Compound	Symmetry	System	measured	Theory	Remark	Result
BeO	P42/mnm	-	BeO (P63mc): band gap = 10.6 eV	DSH	-	calculated width of the largest electronic gap close to EF 11.03 eV; calculated ε(lowest unoccupied) − ε(highest occupied) 11.03 eV
Ge1 O1	Pca21, #29	-	-	LC-ωPBE	-	calculated width of the largest electronic gap close to EF 7.405 eV; calculated ε(lowest unoccupied) − ε(highest occupied) 7.405 eV
K2NiF4-type Ca2SiO4	-	antimony substituting for calcium (Sb_Ca), substitution level 1/10	-	r2SCAN+rVV10	-	calculated width of the largest electronic gap close to EF 3.174 eV; calculated ε(lowest unoccupied) − ε(highest occupied) 0.000 eV
Hf1 Mg2 O4	I41/amd, #141	neutral missing oxygen atom (v_O), 28 atoms per supercell	-	HSE06 hybrid DFT	-	calculated width of the largest electronic gap close to EF 3.104 eV; calculated ε(lowest unoccupied) − ε(highest occupied) 2.665 eV
Ag1 Cu2 P1 S4	Pmn21, #31	iodine substituting for sulfur (I_S) (site 2 of 3), substitution level 1/16	-	HSE06 hybrid DFT	-	calculated width of the largest electronic gap close to EF 0.925 eV; calculated ε(lowest unoccupied) − ε(highest occupied) 0.925 eV; net μ_spin per cell 1 Bohr magnetons; maximum atom-resolved spin moment 0.233 Bohr magnetons
Mo1 Re1 S6 Ta1	-	neutral molybdenum antisite on the sulfur site (Mo_S) (next to 1 Re and 2 Ta) in a sheet, 27 atoms per supercell	-	HSEsol	-	calculated width of the largest electronic gap close to EF 1.317 eV; calculated ε(lowest unoccupied) − ε(highest occupied) 1.317 eV; net μ_spin per cell 1.965 Bohr magnetons; maximum atom-resolved spin moment 1.912 Bohr magnetons
Pt3 S4 Se4 Sn1	Cm, #8	neutral missing platinum atom (v_Pt) (next to 3 S and 3 Se), 36 atoms per supercell	-	r2SCAN+D3(BJ)	doubtful: the cell, or its vacuum, may be too small for this result	calculated width of the largest electronic gap close to EF 0.223 eV; calculated ε(lowest unoccupied) − ε(highest occupied) 0.223 eV
Na6 O1 Te2	P-3m1, #164	neutral sodium interstitial (Na_i), 27 atoms per supercell	-	AK13	-	calculated width of the largest electronic gap close to EF 2.389 eV; calculated ε(lowest unoccupied) − ε(highest occupied) 0.000 eV
Ge1 La2 Mg1 O6	R-3, #148	carbon substituting for germanium (C_Ge), substitution level 1/4	-	B3LYP	doubtful: the cell isn't fully relaxed	calculated width of the largest electronic gap close to EF 5.800 eV; calculated ε(lowest unoccupied) − ε(highest occupied) 5.800 eV
In7 Te10	R32, #155	-	-	M08-SO	-	calculated width of the largest electronic gap close to EF 3.436 eV; calculated ε(lowest unoccupied) − ε(highest occupied) 3.436 eV
Po3 Rb2	Cc, #9	barium substituting for rubidium (Ba_Rb) (site 2 of 2), substitution level 1/12	-	HSE06 hybrid DFT	doubtful: the k-mesh, or the interpolation on it, may be too coarse	calculated width of the largest electronic gap close to EF 0.577 eV
Br1 Cl2 I1 Nb1	Immm, #71	neutral copper interstitial (Cu_i), 30 atoms per supercell	-	BEEF-vdW	-	calculated width of the largest electronic gap close to EF 0.786 eV; calculated ε(lowest unoccupied) − ε(highest occupied) 0.000 eV
wurtzite ZnSe	P63mc, #186	carbon substituting for zinc (C_Zn), substitution level 1/18	undoped ZnSe (wurtzite, P63mc): band gap = 2.8 eV (300 K, direct)	HSE06 hybrid DFT	-	calculated width of the largest electronic gap close to EF 1.797 eV; calculated ε(lowest unoccupied) − ε(highest occupied) 1.797 eV
Al1 N1	F-43m, #216	palladium substituting for aluminum (Pd_Al), substitution level 1/27	undoped Al1 N1 (zincblende, F-43m): band gap = 5.4 eV (0 K)	GGA-PBEsol	-	calculated width of the largest electronic gap close to EF 1.465 eV; calculated ε(lowest unoccupied) − ε(highest occupied) 0.131 eV
ilmenite-type ZnGeO3	R-3, #148	-	-	B3LYP	-	calculated width of the largest electronic gap close to EF 4.414 eV; calculated ε(lowest unoccupied) − ε(highest occupied) 4.414 eV
InAl4P3Sb2	Cm	-	-	DD-r2SCANH	-	calculated width of the largest electronic gap close to EF 1.663 eV; calculated ε(lowest unoccupied) − ε(highest occupied) 1.663 eV